Calculated properties

According to HSE, SnGe5 (space group P63mc) has a calculated gap between filled and empty levels of 0.047 eV.
According to r²SCAN, the (010) facet of thallium trifluoride (space group Pnma) (3.5 Å slab) has a surface energy of 0.31 J/m².
According to GGA-PBEsol, the Cu_Au defect (site 1 of 3) in Au4Ba3 (space group R-3) (1 out of 16) has a substitution energy of 1.32 eV.
According to r2SCAN+rVV10, PbCu4GeS4Se2 (space group Cm) has a density of states within about 0.4 eV of the Fermi level of 0.302 states/eV per atom.
At the PET-OMAD-S (machine-learned potential) level, Sc5SiSe4 (space group I4/m) (remark: without LO-TO splitting) shows a top optical phonon of 369 cm⁻¹.
At the GGA-PBEsol level, the (100) facet of ordered Mg0.5Hg0.5Se (space group Pna21) (3.7 Å slab) shows a surface energy of 0.27 J/m².
At the r²SCAN level, WPuC2 (space group Pnma) shows a density of states within about 0.4 eV of the Fermi level of 0.624 states/eV per atom and a largest spin moment on one atom of 4.452 μB.
According to HSE, the Cl_Se defect (site 1 of 4) in Pb7S3Se4 (space group Cm) (1 out of 12) (remark: doubtful: it includes the strain energy of another functional's geometry) has a substitution energy of -0.09 eV.
According to r2SCAN+D3(BJ)-ATM, VFrTe2 (space group C2/c) has a largest spin moment on one atom of 2.093 μB.
At the SevenNet-0 (machine-learned potential) level, Sc3S2 (space group R-3c) shows a shear modulus (Hill average) of 21.44 GPa, a Young's modulus (Hill average) of 58.92 GPa, an elastic constant C11 of 100.5 GPa, an elastic constant C12 of 59.82 GPa, an elastic constant C13 of 70.27 GPa and an elastic constant C33 of 101.8 GPa.
At the optB88-vdW level, the Ti_Al[0] defect (next to 8 Al, 2 Ti and 2 W) in Al12WNb2Ti (space group Cmm2) (periodic cell with 48 atoms) shows a density of states within about 0.4 eV of the Fermi level of 0.273 states/eV per atom.
According to r²SCAN, a neutral Pt vacancy (site 1 of 3) in Pt5Cu3 (space group R-3m) (32-atom cell) has a mean outward shift of the defect site's first shell of neighbours of -0.046 Å and a largest shift of a host atom of 0.058 Å.